When ScN (Fm-3m) is measured, the Debye temperature is 721 K. Within PET-OMAD-S (machine-learned potential), rock-salt ScN in Fm-3m is found to have a polycrystalline longitudinal elastic wave velocity vl of 9.687 km/s, a transverse sound velocity vt of the polycrystalline aggregate of 6.107 km/s and a Debye temperature (elastic) of 896.1 K.